Task: estimate the transition-state theory on r²SCAN+rVV10 result for a single Zn adatom at a B step (with a triangular microfacet) of Al(111) (remark: this method missed its lab check on barriers; only a scale, as the barrier is under 3 kT).
Answer: terrace diffusion hop rate per path at 250 °C 2.1e+11 s⁻¹ and terrace diffusion hop rate per path at 400 °C 3.4e+11 s⁻¹